Simulation summary

1. thermal ALD of TiAl on Al-terminated γ-TiAl(110) from TiF4, then Al(CH3CH(CH2)CH3)3, doses: 10 Pa for 2 s then 100 Pa for 10 s, with 5 s purges: a mean-field microkinetic model on rev-vdW-DF2 (worse than guessing on published processes) (remark: this model missed its lab check; saturation is unsure, as dense layers rebuild the surface; growth, off the film's composition, with solid C favoured; the amount may depend on the film's assumed reach; the co-reactant alone keeps depositing its own metal; the outcome rests on a by-product's vapour pressure, which is very unsure) net Al growth per cycle (400 °C) 21 atoms/nm², net Ti growth per cycle (400 °C) 1.4 atoms/nm²
2. pair of neutral Al and Tl atoms in vacuum, lowest electronic state found, spin-unrestricted: scalar-relativistic r2SCAN (remark: spin-contaminated, so the true ground state's may differ) net number of unpaired spins (0.8 Å apart) 0.00
3. amorphous organosilicate dielectric (SiCOH) averaging 0.33 methyl groups per silicon atom (simulated as Si$_{30}$C$_{10}$O$_{55}$H$_{30}$), one triplet O2 molecule, at one cell's lowest site, centred 2.56 Å from the nearest atom of the undisturbed glass, closest contact O to H 2.65 Å: r2SCAN+rVV10 (remark: not checked against measurements; the glass is a bond-switching model; the search can miss sites where the gas takes an electron or reacts) solution energy (from the free gas, negative if bound) -0.25 eV, zero-point correction to the solution energy 0.02 eV
4. bare MnO(100), reaction Mn* + BCl3(g) → [1 B in Mn's place, with 1 Cl adsorbed]* + MnCl2(g) at a top Mn atom (originally bonded to 5 O), 1.35 nm² cell: ωB97M-V//r2SCAN+rVV10 (remark: not checked against measurements) reaction energy of the conversion -0.79 eV
5. the reaction Al(Me-amd)(CH3)2* → Al(CH3)2* + Me-amd* on Al-terminated θ-CuAl2(001), Me-amd: N,N'-dimethylacetamidinate: r2SCAN+rVV10//rev-vdW-DF2 (remark: this method puts whole depositions too far uphill) reaction energy (each species adsorbed separately) 0.38 eV
6. centrosymmetric orthorhombic (Pbcn) HfO$_2$ with Co dopants on 3.12% of the metal sites and dopant-compensating vacancies on 1.56% of the O sites, stress-free, one quasi-random Hf31CoO63 cell: r2SCAN meta-GGA (remark: not checked against measurements) energy relative to the polar Pca21 phase 37.2 meV per formula unit
7. clean Ru(0001), reaction Ru(tmm)(CO)3 → Ru(tmm)(CO)2* + CO* (Ru(tmm)(CO)3 = tricarbonyl(trimethylenemethane)ruthenium) at a full inhibitor layer of benzaldehyde (bound by benzaldehyde → C7H5O* + ½ H2; 2.5 per nm²), 1.57 nm² cell, gas at 10 Pa: transition-state theory on r2SCAN+rVV10 (remark: not checked against measurements; from a constrained structure, not a true saddle; other bonds change too; the inhibitors move aside, over an unknown barrier; the top may be a constrained point on the way into the layer; with estimated vibrations) log10 of the prefactor of the reaction from the adsorbed state in s⁻¹ (250 °C) 12.8, log10 of the rate constant of the reaction from the adsorbed state in s⁻¹ (250 °C) -10.1
8. NH3 adsorbed on amorphous SiO2 with 2.1 OSiMe3 and 2.1 OH per nm², coverage 0.69 per nm², intact: RPA+rSE@PBEsol//r2SCAN+rVV10 (remark: not checked against measurements; distant slab atoms move, so it may depend on the cell's size; one small patch, and a learned potential made the glass; the surface is metastable, as it has a lower form) adsorption energy (negative if bound) -0.64 eV
9. gas-phase reaction AsH2(SMe) → AsH + MeSH: ωB97M(2)//PBE0-D3(BJ) (remark: not checked against measurements) reaction enthalpy at 298 K 173.5 kJ/mol
10. the reaction CH3N* → CH3* + N* on Si-terminated PtSi(011) (axes b < a < c): r2SCAN+rVV10//rev-vdW-DF2 (remark: the same calculation in rev-vdW-DF2 missed its lab check; the surface itself rearranges) activation barrier from the adsorbed reactant 2.44 eV
11. Pt2Si (I4/mmm): RPBE (remark: not checked against measurements) product ρλ of resistivity and mean free path (constant mean free path, along a) 17.4 ×10⁻¹⁶ Ω m², product ρλ of resistivity and mean free path (constant mean free path, along c) 6.47 ×10⁻¹⁶ Ω m², product ρλ of resistivity and mean free path (constant mean free path, averaged over directions) 11.1 ×10⁻¹⁶ Ω m²
12. amorphous gallium zinc oxide with an atomic Ga:Zn ratio of 1:2, Ga atom (bonded to 4 O; 3.02 Å from the defect) at interstitial H (charge -1; as a hydroxyl; nearest metals Zn at 2.5 Å, Zn at 2.7 Å, Zn at 2.8 Å, Ga at 2.9 Å and Ga at 3.0 Å): LAK on r2SCAN geometries (remark: such values missed their lab check; a learned potential made the glass; it may ionize in a larger cell; metals trap two of the electrons, and in HSE06 such forms are almost never as stable as charge +1) quadrupole coupling C_Q of ⁷¹Ga 16.7 MHz
13. wurtzite GaN (P63mc), Os on Ga's site, net spin 1 μB at charge +2 and 0 μB at charge +1: DD-r2SCAN + one-dimensional multiphonon theory with HSE06 coupling (remark: from an extrapolated curve; other routes probably dominate; such values missed their lab check badly, and real capture can be far faster) direct multiphonon capture cross-section at 300 K (hole capture at charge +1) 4.8e-23 cm²
14. HfO$_2$ (No. 29), Ti$_\text{Hf}$, net spin 2 μB at charge +2 and 1 μB at charge +1: HISS (remark: the same atoms are lower as another defect; the host itself traps this carrier about as well; this method missed its lab check) transition level above valence band (+2/+1) 0.93 eV, transition level below conduction band (+2/+1) 6.04 eV
15. polar orthorhombic (Pca21) HfO2 with Ca on 3.12% of the cation sites and compensating vacancies on 1.56% of the O sites, (001) film at -1% biaxial strain, one quasi-random Hf31CaO63 cell: r2SCAN meta-GGA (remark: not checked against measurements) mean static permittivity (at fixed strain) 20.6, static permittivity normal to the film (at fixed strain) 21.8, mean optical permittivity 4.65, static permittivity along the long axis a (at fixed strain) 18.4, static permittivity along b (at fixed strain) 21.6, static permittivity along the polar axis c (at fixed strain) 21.8
16. Mo (Im-3m), Ta on Mo's site: DFT (PBEsol) (remark: this method missed its lab check) relaxation volume 2.0 Å³, slope of the formation energy with tensile biaxial strain in the (110) plane -38 meV/%, slope of the formation energy with tensile strain under uniaxial stress along [100] -17 meV/%
17. Ni2 cluster adsorbed on monolayer WSe$_2$, lowest form found, unreacted with the surface: r2SCAN+rVV10 (remark: this method missed its lab check; an atom lies within the surface; the flat form isn't level) binding energy per atom against isolated adatoms (positive if bound) 0.04 eV, energy to detach one atom as an isolated adatom 0.08 eV, energy per atom relative to the bulk metal 2.22 eV, binding energy per atom against free atoms (positive if bound) 2.63 eV
18. O$_2$ as a molecular interstitial in an amorphous InGaZnO$_4$ matrix, at a site beside a void where it rests at charge 0 as a triplet O2 molecule, with O bonded to no metal, and O bonded to no metal: DD-PBE0 (remark: a learned potential made the glass; not checked against measurements, and a related check on crystals missed; one site in one model; includes a lasting rearrangement of the glass) transition level below conduction band (0/-2) 0.79 eV, transition level below conduction band (0/-1) 0.79 eV, transition level below conduction band (-1/-2) 0.79 eV
19. otherwise clean Si(001)-2×1 with one C atom in the nearest top site of the same kind that isn't bonded to the site, reaction Cl* + H* → HCl(g) (recombinative desorption) at neighbouring atoms of two dimers in one row (Si-Cl and Si-H), 2.36 nm² cell: RPBE//r2SCAN+rVV10 (remark: not checked against measurements; a state with two lone dangling bonds may have a lower, spin-polarized form) reaction energy (to the separated products) 2.08 eV
20. baddeleyite (ZrO$_2$), C$_\text{O}$–C$_\text{O}$, charge -2, at a 4-fold site of O and a 3-fold site of O, C1 symmetry, local vibrational mode: the only one, mainly a stretch of C-C: HSE06 at r2SCAN's lattice (remark: its lab check passed, but had no case like this) harmonic wavenumber 1018 cm-1
21. free-standing monolayer h-BN with a divacancy, in a periodic sheet of 70 atoms: HSE06+rVV10 on r2SCAN+rVV10 geometries highest filled level relative to the vacuum -6.59 eV, lowest empty level relative to the vacuum -4.02 eV
22. alpha-AlF$_3$ (No. 167), C$_\text{Al}$: DD-RSH-CAM (remark: this method missed its lab check) highest stable charge 1 e, lowest stable charge -3 e
23. Ga3≡N• dangling bond near the SiO$_{2}$/GaN(1$\bar{1}$00) interface, 0.8 Å into the GaN from interface 1, total charge 0, reaction: N• + H2 → N-H + H: r2SCAN+rVV10 (remark: one path at one site in one model; not checked against measurements) energy of the initial state relative to the neutral dangling bond alone and H2 in the gas 0.07 eV, energy of the transition state relative to the neutral dangling bond alone and H2 in the gas 0.14 eV, reaction energy from separated reactants to separated products -0.30 eV
24. amorphous Ta$_2$O$_5$ film with TiN(001) top and bottom electrodes and 5.2 × 10¹⁴ cm⁻² of extra oxygen, N atom (bonded to 6 Ti at 2.07 to 2.36 Å; 2.2 Å into the electrode from the electrode's outer plane) in a stack: r2SCAN ΔSCF (remark: atoms' shifts narrowly missed their lab check; one small model of the interface) core-level N 1s binding energy (from the Fermi level, calibrated to one measured line) 396.94 eV, core-level N 1s binding-energy shift (relative to the mean line inside the electrode) -0.32 eV